DFT results

TaN (P-6m2), WC-type structure, in tension along [0001], other stresses relaxed / r2SCAN (remark: past the first instability in r2SCAN) / lowest phonon frequency at 17.5% tensile strain (small-supercell wavevectors, translational modes excluded, negative if imaginary): -6.40 THz / lowest phonon frequency at 27.5% tensile strain (small-supercell wavevectors, translational modes excluded, negative if imaginary): -14.30 THz
HfSiO4 on (001)-oriented Si, O atom (bonded to 2 Si at 1.61 to 1.64 Å with an angle of 134°; 0.8 Å into the amorphous HfSiO4 from the interface) in a stack / HSE06 (remark: one small model of the interface) / ground-state intrinsic atomic orbital (IAO) charge on the oxygen atom: -0.89 e
cyclo[C(CH2CH3)(SiI2)CHCHCHCH]* + * → cyclo[C(CH2CH3)(SiI)CHCHCHCH]* + I* on NiSi(111) (Ni/Si-terminated) / rev-vdW-DF2 (remark: this method missed its lab check) / forward activation barrier from the adsorbed reactant: 0.15 eV
free pair of neutral titanium and iron atoms, lowest electronic state found, head-on collision, by centre-of-mass energy / scalar-relativistic LDA (remark: not checked against measurements) / minimum internuclear distance at a collision energy of 1000 eV: 0.506 Å / minimum internuclear distance at a collision energy of 3000 eV: 0.3404 Å
cubic Nb (Im-3m, #229), Si_i diffusion / PBEsol on r2SCAN geometries (remark: the same calculation in r2SCAN missed its lab check) / maximum saddle-point energy along the path, referenced to the guest atom on a substitutional site: 3.13 eV
hexagonal Ti5Si3 (P63/mcm, #193), randomly located silicon vacancy defects (V_Si), 6.2 per 100 lattice sites, or 17% of the Si sites, atoms at rest, averaged over directions / r2SCAN + Kubo-Greenwood on PBEsol geometries (remark: not checked against measurements; may be somewhat high, as the method gives the perfect crystal a resistivity too; the host has few or slow carriers, so it may be off severalfold; run without spin, though such a defect may be magnetic) / electrical resistivity in the T → 0 limit: 143 μΩ·cm / residual resistivity per unit defect concentration: 23 μΩ cm per % of sites
gas-phase dissociative ionization e⁻ + Ru(allyl)2(CO) → Ru(allyl)2⁺ + CO + 2 e⁻ / PBE0-D3(BJ)//ωB97X-D3(BJ) (remark: not checked against measurements) / Eth (thermochemical, 0 K): 8.53 eV
amorphous In2O3, In atom (bonded to 5 O; 3.51 Å from the defect) at an O vacancy holding one H (charge +1; as H on metal; the missing O was bonded to 4 In; nearest metals In at 2.0 Å, In at 2.1 Å, In at 2.4 Å, In at 2.4 Å and In at 3.7 Å) / r2SCAN (remark: not checked against measurements; a learned potential made the glass; without the cell's charged background, about 0.2 eV higher per unit of positive charge; with the core hole its sign may differ) / initial-state In 1s core-level shift (CLS) from the mean In binding energy in the defect-free film: 0.40 eV / initial-state indium 1s core-electron binding energy minus that of the same atom without the defect: -0.01 eV
rhombohedral Sb2Te3 (R-3m, #166), B interstitial (B_i), with the pure elements as reservoirs / r2SCAN+rVV10 with HSE06 band edges (remark: an unsure finite-size correction; a lower state may be missing; not checked against measurements) / defect formation enthalpy with the Fermi energy at midgap: 2.24 eV / favoured charge state with the Fermi energy at the middle of the band gap: 1 e
ferroelectric orthorhombic (Pca2_1) HfO2(001) sandwiched between short-circuited Si-terminated CoSi2(001) electrodes, 8 cation planes thick, fluorite-type CoSi2 strained to fit the film, abrupt single-domain model, polarization counted from cubic fluorite, at the interface that the polarization points away from / r2SCAN+rVV10 (remark: not checked against measurements; the electrode is strained by up to 5.6%) / out-of-plane separation Δz between the film's outermost cations and the electrode's terminating plane: 2.84 Å / buckling of the first electrode layer: 0.10 Å / electrode Bader charge (half nearest the interface): 4.16 e/nm² / average Bader charge per O atom in the film's outermost O layer: -1.49 e / maximum height of the film's O atoms above its outermost cation plane: 1.21 Å
zinc-blende SiGe, P on the Ge site next to the Si vacancy (P_Ge–V_Si), an ordered alloy, charge 0, spin 1/2, about Cs symmetry, nucleus: Ge with 3 Si at 2.40 Å, with the most spin / HSE06 (remark: the isotropic part lacks core polarization) / isotropic ⁷³Ge hyperfine constant: -171 MHz / b(⁷³Ge) (hyperfine tensor with A∥ = a + 2b): -21.1 MHz
initially clean buckled-dimer Si(100)-p(2×2) with 13.5 F atoms added per nm², one impact of a neutral 25 eV Ar atom, incident along the normal, aimed at a point 0.1 Å from the highest Si atom, on a line that passes 1.30 Å from F 0.8 Å above the top and 1.50 Å from F 0.6 Å above the top, slab at 0 K, at the moment of the greatest force on the projectile / PBEsol on r2SCAN geometries (remark: not checked against measurements; one trajectory, not a mean) / potential energy relative to the slab at rest and the projectile at infinity: 12.35 eV